Relaxed structures from a DFT study of an ordered monolayer of the carboxylic acid C7H5F9O2 (R-COOH → RCOO* + H*, R = 1H,1H,2H,2H-perfluorohexyl, H* on a surface anion) on bare monoclinic HfO2(001)

They can include metastable forms, forms that only their symmetry keeps from distorting, and reference structures, such as a clean host or a free molecule. Many lattices were held, and may come from another functional. Learned potentials proposed many of the starting structures, and made any amorphous part.

A slab (7 C, 9 F, 5 H, 16 Hf and 34 O atoms), relaxed in rev-vdW-DF2 with the first 12 atoms held:
71
Lattice="10.179 0 0 0 5.1842 0 0 0 42" pbc="T T F"
O 4.043 3.686 1
O 9.132 3.686 1
O 1.29 1.035 1.263
O 6.38 1.035 1.263
Hf 2.806 4.949 1.895
Hf 7.896 4.949 1.895
Hf 0.106 2.399 2.099
Hf 5.196 2.399 2.099
O 1.55 3.67 2.667
O 6.64 3.67 2.667
O 3.633 1.3 2.998
O 8.723 1.3 2.998
O 3.928 3.968 3.59
O 9.026 3.963 3.576
O 0.878 1.59 3.983
O 5.957 1.601 4.006
Hf 2.468 2.805 4.471
Hf 7.569 2.803 4.461
Hf 4.743 0.227 4.834
Hf 9.838 0.227 4.824
O 1.228 4.158 5.306
O 6.325 4.172 5.286
O 3.183 1.3 5.741
O 8.281 1.307 5.729
O 3.594 3.832 6.194
O 8.687 3.854 6.166
O 0.478 1.02 6.643
O 5.511 0.953 6.716
Hf 7.124 4.907 7.102
Hf 2.072 4.96 7.115
Hf 4.293 2.372 7.511
Hf 9.437 2.391 7.46
O 5.93 3.518 7.943
O 0.787 3.667 7.988
O 7.89 1.242 8.331
O 2.803 1.255 8.376
O 8.274 3.866 8.828
O 3.161 3.926 8.868
O 0.085 1.593 9.276
O 5.121 1.57 9.437
Hf 6.812 2.582 9.718
Hf 1.552 2.899 9.893
Hf 9.086 0.197 9.991
Hf 3.747 0.29 10.149
O 0.22 4.116 10.747
O 5.871 4.145 10.678
O 2.343 1.374 10.906
O 7.81 1.37 10.964
O 2.919 3.894 11.463
H 6.139 4.572 11.515
O 4.263 0.132 12.446
C 3.527 4.288 12.539
H 1.763 2.277 13.07
F 9.511 2.577 13.244
F 6.813 2.925 13.64
F 0.989 4.877 13.606
H 4.188 2.672 13.682
C 3.427 3.468 13.793
F 8.49 5.059 13.839
C 2.074 2.784 13.997
C 1.012 3.771 14.434
C 9.767 3.138 14.466
H 3.724 4.087 14.651
H 2.15 2.015 14.78
C 8.578 4.087 14.799
C 7.17 3.41 14.856
F 6.264 4.354 15.217
F 9.793 2.139 15.408
F 1.293 4.25 15.705
F 7.121 2.406 15.754
F 8.789 4.671 16.013
